| compound | space group | theory | theoretical Eg^dir [eV] |
|---|---|---|---|
| (NO2)AgF6 | R-3 | hybrid DFT (HSE06) | 3.52 |